First-principles data

compound & space group & system & functional & remark & result \\
\hline
YGa2AlN4 & Pm & -0.8% biaxial strain in the (001) plane & HSE06@PBE & - & theoretical smallest direct gap 3.441 eV \\
α-quartz SiO2 & P3121 & +2.25% biaxial strain in the (0001) plane, other dimensions held & Tersoff (force field) & - & E(ε) − E(0) 6.994 meV atom⁻¹; mean biaxial stress (tension positive) 3.594 GPa \\
tetragonal PbTiO₂Te & P4mm, tetragonal & - & DFT (PBEsol) & - & density ρ 7.198 g cm⁻³; average nearest-neighbour interatomic distance 2.215 angstrom; cell parameter a 3.868 angstrom; c 6.394 angstrom; avg. 1NN shell distance (Te site) 2.600 angstrom \\
rhombohedral Ge₂Bi₂Te₅ & R3m, rhombohedral & +2.25% equibiaxial strain in (0001), other strain components zero & PBE0 & doubtful: the step to a band edge, which was taken from another method's bands, may not hold here & theoretical electronic band gap 0.75 eV \\
rhombohedral MgZn₄S₄Se & R3m, rhombohedral & +2.4% equibiaxial strain in (0001), other strain components zero & DFT (PBEsol) & - & average nearest-neighbour interatomic distance 2.373 angstrom; shortest S–X distance (X in the first shell) 2.336 angstrom; longest S–neighbour distance in the first coordination sphere 2.479 angstrom \\
hexagonal MoTaS₂Se₂ & P6̄m2, hexagonal & - & optB88-vdW & - & density of electronic states g(E) within roughly 0.2 eV on either side of the Fermi level 0.451 states/eV per atom \\
orthorhombic Sn₃GeO₈ & Immm, orthorhombic & under biaxial strain of +1.5% in the (100) plane & HSE06@PBE & - & theoretical electronic band gap 2.64 eV \\
monoclinic V₃MnAs₂ & Pm, monoclinic & - & DFT (PBE) & - & cell parameter a 6.673 angstrom; cell parameter along the b axis 3.293 angstrom; c 11.68 angstrom; ∠(a, c) of the conventional cell 90.00 ° \\